First-principles data

orthorhombic FeTbB4 (space group Pbam), (041) slab by r2SCAN → work function 3.87 eV
Co3Ni2Ga (space group C2/m), (001) surface by r2SCAN → work function 4.82 eV
cubic RuGe (space group Pm-3m), (211) slab by r2SCAN → work function 4.72 eV
tetragonal ordered Hf0.5Ti0.5Rh (space group I4/mmm), (312) slab by r2SCAN → work function 3.84 eV
monoclinic HgHf (space group P21/m), (001) slab by r2SCAN → work function 4.14 eV
monoclinic IrRh2S4 (space group C2/m), (100) slab by r2SCAN+rVV10 → work function 5.76 eV
lautite (CuAsS) (space group Pnma), (301) slab by r2SCAN → work function 5.07 eV
Ti3AlB4N2 (space group P63/mmc), (0001) surface by r2SCAN → work function 4.29 eV
trigonal Zr2ScN3 (space group P-3m1), (10-12) slab by r2SCAN → work function 2.02 eV
orthorhombic PtBa2 (space group Pnma), (001) slab by r2SCAN+rVV10 → work function 2.42 eV